First-principles data

When reacted AlMeCl2 (split into CH3AlCl (on Ru) and Cl (on Ru)) on Ru(0001) (clean surface) (adsorption density 0.99 nm⁻²) is calculated with r2SCAN on r2SCAN+rVV10 geometries (remark: other products may be lower), the electron work function (EWF) with adsorbate is 4.95 eV.